Computed values

According to DFT-r2SCAN, hexagonal InV4C2Sb (P-6m2) has an a of 3.120 Å and a lattice parameter c of 12.79 Å.